[DFT-LDA] Mg2AgPdSb2 (P-4m2, #115): mixing energy relative to MgPdSb and MgAgSb in the F-43m structure = -15.53 meV atom⁻¹